Calculated properties

- Al adatom on Al/Cu-terminated D513 Cu2Al3(11-20), ideal truncation of the bulk crystal: PBEsol (remark: the same calculation in r2SCAN missed its lab check on pure metals' adatoms; this ideal face wouldn't be stable in equilibrium) migration energy along [001] 0.47 eV, barrier height for migration crosswise to [001] 1.28 eV
- Bi atom occupying an Ti site in amorphous Ti₄₂C₁₇N₄₁, mean value over the sites sampled: PBEsol on r2SCAN geometries (remark: not checked against measurements; a learned potential made the glass) substitution energy relative to bulk Bi and bulk Ti 6.72 eV
- an isolated pair of neutral B and Ca atoms, lowest electronic state found, spin-unrestricted: scalar-relativistic r2SCAN number of spin-up minus spin-down electrons with the atoms 0.35 Å apart 1, number of spin-up minus spin-down electrons with the atoms 0.4 Å apart 1, number of spin-up minus spin-down electrons with the atoms 0.45 Å apart 1, number of spin-up minus spin-down electrons with the atoms 0.5 Å apart 1, number of spin-up minus spin-down electrons with the atoms 0.6 Å apart 1, number of spin-up minus spin-down electrons with the atoms 0.7 Å apart 1
- aqueous cleavage of the Ge-H bond of GeH(GeH3)2-H (a cluster model of germanium) by OH⁻ with N(CH3)4⁺, 1 M pre-complexed etchant, +3 explicit H2O, direct reaction, no adduct formed: r2SCAN-D4/SMD//B3LYP-D4 (remark: this method missed its lab check) relative Gibbs energy of the pre-reactive complex (25 °C, separated reactants as zero) 23.1 kJ/mol, Gibbs free energy of the intermediate (bond cleaved, new group on the central atom) relative to the separated reactants at 25 °C 105.7 kJ/mol, Gibbs free energy of the product complex relative to the separated reactants at 25 °C 7.3 kJ/mol
- H-covered Si(001)-2×1, with one C atom just under the site, reaction Si2H6(g) + H* → SiH3* + SiH4(g) (exchange with a surface group; the molecule's Si atom gives one of its own H atoms to the leaving group, and takes the surface's) at a surface Si atom, 2.36 nm² cell: transition-state theory on ωB97M-V//r2SCAN+rVV10 with a CCSD(T) cluster correction (remark: not checked against measurements) log10 k_ads→TS (k in s⁻¹) at 800 °C 2.8, log10 k_ads→TS (k in s⁻¹) at 1000 °C 4.3
- one Ag atom on free-standing monolayer h-BN with a four-atom hole (one N and its three neighbours) whose 6 rim atoms are replaced by O: HSE06+rVV10 on r2SCAN+rVV10 geometries (remark: the same calculation in r2SCAN+rVV10 missed its lab check) binding energy at the most stable site, relative to the free atom (positive = bound) 0.26 eV, energy of the transition state for crossing the sheet, with the free atom as zero 0.57 eV, energy of the lowest-energy site referenced to the adatom on the pristine sheet -0.08 eV, relative energy of the pass-through transition state (zero: adatom on pristine sheet) 0.75 eV
- monoclinic hafnia (P2₁/c, monoclinic), (Oᵢ–Sn_{Hf}) defect complex, defect charge +2, C1 point symmetry: HSE06 at r2SCAN's lattice oxygen–oxygen bond distance (shortest in the defect centre) 1.418 angstrom
- In3AlAs4 (P-43m), interstitial Mg, an ordered alloy: DD-RSH-CAM + a hydrogenic model with r2SCAN's band mass (remark: a lower state may be missing; spin-orbit coupling matters here, and is left out; this method missed its lab check) double donor level (+2/+1) above Ev 1.13 eV, double donor level (+2/+1) below Ec 0.02 eV, donor level (+1/0) above Ev 1.15 eV, donor level (+1/0) below Ec 0.00 eV
- cubic calcium fluoride, Hf_{Ca} defect, dopant-favourable growth limit, (Δμ_Hf, Δμ_Ca) = (0, -2.35) eV with respect to the elements: r2SCAN with HSE06 band edges (remark: not checked against measurements) formation energy at the VBM for charge state +2 -12.03 eV, formation energy at the VBM for charge state +1 -5.06 eV, formation energy at the VBM for charge state 0 3.12 eV, formation energy at the VBM for charge state -1 11.42 eV, formation energy at the VBM for charge state -2 20.49 eV, formation energy (EF = Eg/2) -2.59 eV
- polar orthorhombic (Pca21) ZrO2 with Al on 6.25% of the cation sites and compensating vacancies on 1.56% of the O sites, (111) film at 0% biaxial strain, one quasi-random Zr30Al2O63 cell, lowest unconstrained path found for polarization reversal in 32 formula units: HSE06 on r2SCAN+rVV10 geometries (remark: not checked against measurements) polarisation switching barrier 21.3 meV per formula unit
- Ta(NMe2)5 adsorbed on bare TiN(100), adsorbed as the whole molecule, 0.86 per square nanometre: rev-vdW-DF2 minimum Ta-N distance between adsorbate Ta and surface N 2.23 angstrom
- single-layer MoS₂ with an amorphous HfO₂ overlayer, O atom (bonded to 4 Hf at 2.12 to 2.43 Å; 3.1 Å into the amorphous HfO2 from the interface) in a stack: HSE06 on HSE06+D3(BJ) geometries (remark: one small model of the interface) O IAO charge (ground state) -0.81 e
- corundum-type gallium(III) oxide, Ti_{Ga} defect: DD-RSH-CAM (remark: this method missed its lab check on levels) emission linewidth at 300 K for hole capture by the 0 charge state 0.77 eV
- SiBr₃I adsorbed on the Si-terminated C54 TiSi₂(111) surface: RPBE//rev-vdW-DF2 (remark: the same calculation in rev-vdW-DF2 missed its lab check) energy of adsorption (negative = exothermic) 0.37 eV, ΔE_form (ref. HBr(g), SiH₄(g), HI(g), H₂(g)) -2.18 eV
- amorphous In-Ga-Zn oxide (In:Ga:Zn = 1:1:4), O atom (neighbours Zn at 1.95 Å (which has 3 O), Zn at 1.95 Å (4 O), Zn at 1.96 Å (4 O), Zn at 2.18 Å (5 O); 3.51 Å from the defect) at an O vacancy (charge +1; the missing O was bonded to 4 Zn; nearest metals Zn at 2.0 Å, Zn at 2.1 Å, Zn at 2.2 Å, Zn at 3.2 Å and Zn at 3.3 Å): HSE06 on r2SCAN geometries (remark: a learned potential made the glass; this form is never the stable one in HSE06) s-projected atomic spin population (PAW sphere) 0.005 electrons, atomic p spin population (PAW sphere) 0.040 electrons
- aluminum nitride (AlN), Asᵢ defect, net charge -1 e: HSE06 d(As–N) to the closest N atom 1.87 angstrom, d(As–Al) to the closest Al atom 2.21 angstrom, 2nd shortest As-Al interatomic distance around As 2.23 angstrom
- CoSi₂(111) (bare, Si-Co-Si termination), C atom (bonded to 3 H and N; one of 4 alike) of intact adsorbed SiMe2(NMe2)2, θ = 0.91 nm⁻²: r2SCAN on r2SCAN+rVV10 geometries initial-state Bader charge of C (no core hole) 0.24 e, CLS_max − CLS_min for C 1s over like atoms (initial state) 0.13 eV
- Al(N(CH₃)₂)2(acac)/NiAl(110) (Al/Ni-terminated), acac: acetylacetonate: RPBE//rev-vdW-DF2 (remark: the same calculation in rev-vdW-DF2 missed its lab check) energy of adsorption (negative = exothermic) -0.08 eV, formation energy referenced to solid Al and gas-phase CH₄, H₂O, NH₃ and H₂ 8.79 eV
- Si(111):H with a single H on every topmost Si atom, surface Si atom (bonded to 3 Si, and to O of the adsorbate; level with the adsorbate-free surface's top heavy atom) beside reacted hexafluoroacetylacetone (enol) (turned into C5H3F6O2 (with H from the slab, on Si)), θ = 0.87 nm⁻²: r2SCAN+rVV10 (remark: other products may be lower) minimum bond distance r_min(Si–Si) 2.34 angstrom, largest bond length d(Si–Si) 2.36 angstrom, Si(surface)-O(adsorbate) bond distance 1.69 angstrom
- (CH₃)₂NNH₂* dissociation into N(CH₃)₂* and NH₂* on F-precovered Ir(111) (11.6 F/nm²), cell cross-section 1.03 nm^2: harmonic transition-state theory on rev-vdW-DF2 (remark: this method missed its lab check on clean surfaces' barriers; may be too fast, as any rise to the separated fragments isn't counted) log10(k1/s⁻¹), forward step, T = 200 °C 6.2, log10(k1/s⁻¹), forward step, T = 300 °C 7.5, log10(k1/s⁻¹), forward step, T = 400 °C 8.5
- amorphous Si₃N₄ surface with 4.3 NH₂ nm⁻² and 4.3 NH nm⁻², reaction HfI4 → HfI3* + I*, simulation cell cross-section 1.16 nm²: optB88-vdW//r2SCAN+rVV10 (remark: r2SCAN+rVV10 missed its lab check on barriers; includes a surface proton's move; its edge-sharing tetrahedra may be unusually reactive; one patch of a glass that a learned potential made; the saddle may be that of another motion; the slab has a lower form) ETS − EIS, with the adsorbed state as initial state (IS) 1.67 eV
- amorphous indium gallium zinc oxide with an atomic ratio of In:Ga:Zn = 5:1:6, Zn atom (bonded to 4 O; 3.37 Å from the defect) at interstitial H (charge +1; as a hydroxyl; nearest metals Zn at 2.4 Å, Zn at 2.5 Å, In at 2.5 Å, Zn at 2.5 Å and Ga at 2.6 Å): LAK on r2SCAN geometries (remark: such values missed their lab check; a learned potential made the glass) zinc-67 quadrupolar coupling C_Q 14.1 MHz
- non-polar orthorhombic (Pbcn) Hf0.5Zr0.5O2 with Ti on 37.5% of the cation sites, stress-free, one quasi-random Ti12Hf10Zr10O64 cell: r2SCAN+rVV10 (remark: not checked against measurements) min(apc, bpc, cpc) 4.810 angstrom, intermediate pseudocubic lattice parameter 5.076 angstrom, largest pseudocubic lattice parameter 5.617 angstrom
- interstitial O in non-crystalline In-Ga oxide of metal ratio In:Ga = 1:5, where at net charge 0 the defect is a peroxide dumbbell, its two O ends bound to Ga at 1.91/2.04 Å and 2.08/2.21 Å respectively: HSE06 (remark: a learned potential made the glass; not checked against measurements, and a related check on crystals missed; the RPA puts such levels lower in energy; one site in one model; includes a lasting rearrangement of the glass) transition level (0/-2) below Ec 1.21 eV
- neutral Zn atom interacting with a neutral Zr atom in vacuum, unrestricted formalism, lowest electronic state obtained: scalar-relativistic r2SCAN expectation value of the total spin-squared operator S² at r = 2.2 Å 6.01, expectation value of the total spin-squared operator S² at r = 2.4 Å 6.01, expectation value of the total spin-squared operator S² at r = 2.6 Å 6.01
- SnNi₂Hf₂ (P4₂/mnm, tetragonal), DFT-r2SCAN optimised crystal structure: LAK + Boltzmann transport with a constant relaxation time (remark: the same calculation in r2SCAN missed its lab check on Hall coefficients for a constant mean free path; the mean Hall coefficient's sign depends on the scattering that is assumed) ordinary Hall effect (OHE) coefficient in a weak a-axis magnetic field at 295 K (negative for electrons) 3.96 ×10⁻¹⁰ m³/C, 295 K low-field ordinary Hall coefficient (B along c, electrons negative, holes positive) 20.5 ×10⁻¹⁰ m³/C, direction-averaged ordinary low-field Hall coefficient RH at 295 K (negative for electrons) 9.46 ×10⁻¹⁰ m³/C
- a-InGaZnO₄, O atom (bonded to 2 In and 1 Ga; 3.53 Å from the defect) at an O vacancy holding one H (charge +1; as H on metal; the missing O was bonded to 2 In and 1 Ga; nearest metals Ga at 1.9 Å, In at 2.1 Å, In at 2.7 Å, In at 3.5 Å and In at 3.6 Å): r2SCAN (remark: not checked against measurements; a learned potential made the glass; without the cell's charged background, about 0.2 eV higher per unit of positive charge; with the core hole its sign may differ) initial-state contribution to the O 1s binding energy shift from the average over O atoms in the defect-free film 0.03 eV, initial-state oxygen 1s core-electron binding energy minus that of the same atom without the defect 0.04 eV
- gas-phase fragmentation of the loose ion–neutral complex GaH₂(NH₃)⁻ to H⁻ + GaH(NH₃): ωB97M-V//ωB97X-D3(BJ) (remark: not checked against measurements) reaction energy for dissociation at 0 K 1.92 eV
- Cr_Mo-V_Te defect pair in a free-standing 2H-MoTe₂ monolayer: dielectric-dependent range-separated hybrid r2SCAN q at EF = E_VBM + Eg/2 0.00 e, most positive stable charge state 1 e, q_min (stable charge states) -2 e
- neutral B atom interacting with a neutral S atom in vacuum, lowest state found, repulsive part of V(R), classical collision of moving B with stationary S, lab-frame projectile energy: scalar-relativistic r2SCAN (remark: not checked against measurements) Sn(E = 134 eV) 94.3 eV Å², Sn(E = 401 eV) 137 eV Å², Sn(E = 1337 eV) 183 eV Å², Sn(E = 4012 eV) 196 eV Å²
- gas-phase dissociative ionization e⁻ + Rh(EtCp)(C2H4) → Rh(EtCp)⁺ + C2H4 + 2 e⁻: r2SCAN-D4//ωB97X-D3(BJ) (remark: not checked against measurements) minimum energy thermochemically required for the reaction at 0 K 8.33 eV
- reaction (Cp)* → cyclo[CCHCHCHCH]* + H* on N-terminated ε-TaN(10-11): r2SCAN+rVV10//rev-vdW-DF2 (remark: not checked against measurements) ΔrE for separately adsorbed species -0.80 eV